DFT results

Formula	Symmetry	Case	Functional	Remark	Isotropic ¹¹B hyperfine coupling constant [MHz]	¹¹B anisotropic hyperfine constant b (A∥ = a + 2b) [MHz]
BN	F-43m	Mn on B's site, charge +1, spin 1/2, about D2d symmetry, nucleus: B with 4 N at 1.56 to 1.57 Å, 3.62 Å from the atom with the most spin, mean of 2 alike	hybrid DFT (HSE06)	in a test radical the isotropic part was over 25% off the all-electron value	0.35	0.63